CaY₂Ge₄O₁₂ (space group Cmme, orthorhombic); r2SCAN; highest polar longitudinal frequency: 890 cm-1
2H delafossite silver indium oxide; r2SCAN; highest mode slope: 7.0 cm-1/GPa; highest mode Gruneisen parameter: 1.32; least Gruneisen parameter of modes from 50 cm-1: -0.7; bulk modulus: 123 GPa
PdBr2 (space group C2/c); r2SCAN+rVV10; mean on site force constant (Pd): 182 N/m; mean on site force constant (Br): 100 N/m
K₂Sn₂S₅ (space group C2/c, monoclinic), conduction electrons; HSE06 + SOC; Seebeck coefficient at 600 K (doping 1e+18 per cm³): -588 μV/K; Seebeck coefficient at 600 K (doping 1e+19 per cm³): -394 μV/K; Seebeck coefficient at 600 K (doping 1e+20 per cm³): -218 μV/K; Seebeck coefficient at 600 K (doping 1e+21 per cm³): -69 μV/K